Computed values

Calculations on CuSbSe (space group Pmn2_1) with DFT (r2SCAN) yield a ΔHf of -0.10 eV/atom.
Calculations on Gd3Mg3AuTl2 (space group P-62m) with DFT (r2SCAN) yield a ΔHf of -0.52 eV/atom.